{"compound": "TiTaCo2Al4", "space_group": "Pmm2", "system": "Nb substituting for Ta, 1 in 4", "method": "DFT (PBEsol)", "substitutional energy [eV]": -0.2}
{"compound": "InAl4P4As", "space_group": "R3m", "system": "(11-20) surface, 7.9 Å film", "method": "HISS", "theoretical VBM–CBM gap [eV]": 2.3}